Computed values

Crystal, Space group, System, Method, Ionization potential [eV]
LiBO2, P21, (001) surface, r2SCAN, 6.59
Zn₄SbAsI₂ (001), "I4̄2m, no. 121", -, r2SCAN+rVV10, 5.35
CdSb₂ (100), "Pna2₁, no. 33", -, r2SCAN+rVV10, 4.58
In3Ga3As2P4, I-42d, (106) surface, r2SCAN, 5.35
Ge₄MoO₁₁ (100), "P1̄, no. 2", -, r2SCAN, 7.98
lepidocrocite (FeO(OH)), "Cmc2₁, no. 36", (010) face, r2SCAN+rVV10, 5.21
Cd₂InAsS₂ (100), "Cmc2₁, no. 36", -, r2SCAN+rVV10, 5.74
GeF₄ (001), "I4/mmm, no. 139", -, r2SCAN+rVV10, 11.01
TlGe₂BO₆ (100), "I4₁/a, no. 88", -, r2SCAN, 6.46
VS (101̄0), "P6₃/mmc, no. 194", -, r2SCAN, 4.92
LaAgTi2O6, R32, (01-15) surface, r2SCAN, 5.89
BeGeF₆ (011̄2), "R3̄, no. 148", -, r2SCAN, 10.89
BaAl₂O₄ (0001), "P3̄1m, no. 162", -, r2SCAN, 3.76
TlSbSeS (010), "P1̄, no. 2", -, r2SCAN+rVV10, 4.79
NiW₂Se₄Cl₂ (0001), "P3̄m1, no. 164", -, r2SCAN+rVV10, 5.40
HfI₂ (0001), "P6₃/mmc, no. 194", -, r2SCAN+rVV10, 3.33